With r²SCAN+rVV10, we obtain for TiW2CrN2 [P4mm] a density of states within about 0.2 eV of the Fermi energy of 0.328 states/eV per atom.